SiCl4 adsorbed on Si-terminated CoSi2(111) precovered with 6.3 CH2CHCH2 per nm², 1.12 nm² cell by r2SCAN+rVV10//rev-vdW-DF2 (remark: the same calculation in rev-vdW-DF2 missed its lab check on clean surfaces; the surface itself rearranges; the search may have missed a lower arrangement of the layer) → adsorbate binding energy (negative = attractive) -0.45 eV, change in adsorbate binding energy from the clean surface (positive = weakened, negative = strengthened) -0.03 eV